Calculated properties

Calculations on an O atom (bonded to 1 In, 1 Ga and 1 Zn; to 1 In, 1 Ga and 2 Zn without the defect; 2.84 Å from the defect) at an O vacancy (charge 0; the missing O was bonded to 1 In and 2 Ga; nearest metals Ga at 1.7 Å, In at 1.9 Å, Ga at 2.4 Å, In at 3.3 Å and Ga at 3.4 Å) in a-InGaZnO4 (cooling rate 3 K/ps) with r2SCAN (remark: such values missed their lab check; a learned potential made the glass) yield a ¹⁷O quadrupolar coupling constant C_Q of -3.98 MHz and an asymmetry η_Q of the quadrupole coupling tensor of 0.83.